* bare Ir(111), ordered monolayer of the phosphonic acid C10H6F17O3P (R-PO(OH)2 → RPO3H* + ½ H2, R = 1H,1H,2H,2H-perfluorodecyl), 3.14 molecules per nm², 2 per cell: rev-vdW-DF2 (remark: this kind of calculation missed its lab check; such changes were mostly too negative) coating-induced work function change -0.33 eV